{"compound": "bcc Mo(110)/hcp Ti(0001) (7 ML)/bcc Mo(110) junction", "system": "from bottom to top, 15:14:15 cell coincidence, strain no more than 0.9%, close-packed rows aligned", "method": "r2SCAN + Landauer transport", "remark": "this method missed its lab check on sharp joins of pure metals; an idealized interface", "specific resistance (resistance × area) [fΩ m²]": 3.77, "average reflection probability R [%]": 81.3, "G/A (Landauer) [×10¹⁵ S/m²]": 0.2154}
{"compound": "monoclinic HfO2", "space_group": "P21/c", "system": "Mo on Hf's site, charge -1, spin 3/2, about C1 symmetry, nucleus: Mo with 6 O at 2.02 to 2.24 Å, part of the defect and with the most spin", "method": "DD-PBE0 on HSE06 geometries", "remark": "not checked against measurements", "⁹⁵Mo quadrupolar coupling constant C_Q [MHz]": -0.85}
{"compound": "amorphous InZnO_x (In/Zn = 1/1)", "system": "In atom (neighbours O at 2.05, 2.06, 2.09, 2.22 and 2.36 Å; nearest metal Zn at 3.21 Å), melt-quench model no. 4, without defects", "method": "HSE06 ΔSCF on r2SCAN geometries", "remark": "not checked against measurements; a learned potential made the glass", "XPS chemical shift ΔE_b of the In 3d level relative to its mean in the defect-free film [eV]": 0.32}
{"compound": "initially bare TiN(100), then modified (N replaced by 3 Cl: 1.4 per nm²)", "system": "recoil ejection of Cl from the surface, individual trajectory of chlorine recoiling perpendicularly outward from the very top of the slab, initial kinetic energy 4.37 eV, 1 Cl–Ti bond to the surface, 0 K, 0.71 nm² cell", "method": "r2SCAN molecular dynamics", "remark": "the fragment may still share charge with the slab where its flight was stopped", "maximum force opposing ejection of the Cl atom [eV/Å]": 2.06, "upward shift of the chlorine atom where the force is largest [angstrom]": 0.59, "angle between the flight direction and the surface normal as the Cl comes clear [degrees]": 0, "parallel kinetic energy E_∥ of Cl on clearing the surface [eV]": 0.00, "slab kinetic energy as the Cl atom clears the surface [eV]": 0.31, "displacement of the most displaced slab atom as the chlorine atom clears the surface [angstrom]": 0.20}
{"compound": "amorphous In-Ga-Zn oxide (In:Ga:Zn = 1:3:6)", "system": "Zn atom (bonded to 3 O; 2.74 Å from the defect) at an O vacancy (charge 0; the missing O was bonded to 4 Zn; nearest metals Zn at 1.6 Å, Zn at 1.7 Å, Zn at 1.8 Å, Zn at 1.9 Å and Zn at 2.7 Å)", "method": "HSE06 on r2SCAN geometries", "remark": "such values missed their lab check; a learned potential made the glass", "C_Q (e²qQ/h) of ⁶⁷Zn [MHz]": 46.3}
{"compound": "AlH(CH3)Cl adsorbed on the Al/Ir-terminated IrAl(110) surface", "method": "rev-vdW-DF2", "remark": "a bond is so stretched that an adsorbate may be little more than its pieces", "d(Al–Cl) in the adsorbate [angstrom]": 2.27}
{"compound": "borophosphosilicate glass (Si28B6P4O75, B:P:Si = 3:2:14)", "system": "one CH4 molecule", "method": "r2SCAN on r2SCAN+rVV10 geometries", "remark": "not checked against measurements; the glass is a bond-switching model", "E(host + gas) − E(host) − E(free gas) at the most stable site (median of 5 cells) [eV]": -0.04}
{"compound": "gaseous HfPh(OMe)3", "system": "name: trimethoxo(phenyl)hafnium", "method": "ωB97X-D3(BJ)", "Hf partial atomic charge (Hirshfeld) [e]": 0.83, "Hirshfeld charge on the phenyl ligand [e]": -0.22, "Hirshfeld q(OMe) per ligand [e]": -0.20}
{"compound": "wurtzite BeO", "method": "DFT (PBEsol)", "d(Be–O) for the 3 closest O atoms [angstrom]": 1.65, "k_stretch(Be–O) for the 3 nearest O atoms [eV/Å²]": 5.6, "separation between beryllium and its 4th closest neighboring oxygen atom [angstrom]": 1.65, "bond-stretching force constant k between Be and its 4th closest O atom [eV/Å²]": 5.1}
{"compound": "Al(CH3)3_ads + MoO2I2_ads → Al(CH3)3I_ads + MoO2I_ads over Mo(110)", "method": "harmonic transition-state theory on optB88-vdW//rev-vdW-DF2", "remark": "the same calculation in rev-vdW-DF2 missed its lab check on barriers; an adsorbate has partly split; a pose with a barely broken bond is lower; a bond is so stretched that an adsorbate may be little more than its pieces; close to its periodic image, so may depend on the cell's size; only an estimate, as no saddle converged", "log10 of the backward rate constant in site⁻¹ s⁻¹ at 300 °C and unit coverages": 7.8}
{"compound": "ZrO2", "space_group": "P42/nmc", "system": "Ce on Zr's site, with the pure elements as reservoirs", "method": "rev-vdW-DF2 with HSE06 band edges", "remark": "not checked against measurements", "E_form (E_F at midgap) [eV]": 0.49, "preferred defect charge q with the electron chemical potential at mid-gap [e]": 0.00}
{"compound": "3-layer stack of GaSe in AbbA BccB CbbC stacking", "system": "site order: bottom to top, uppercase = anion", "method": "HSE06 on r2SCAN+rVV10 geometries", "remark": "not checked against measurements", "valence band maximum at 0.12 of the way from Γ to M relative to the upper vacuum level [eV]": -5.822, "contribution of layer 1 from the bottom to the valence band maximum [%]": 25, "contribution of layer 2 from the bottom to the valence band maximum [%]": 51, "contribution of layer 3 from the bottom to the valence band maximum [%]": 24, "zone-center conduction-band minimum (CBM) measured from the upper-surface vacuum level [eV]": -3.576, "fraction of the CBM state localized on layer 1 from the bottom [%]": 31}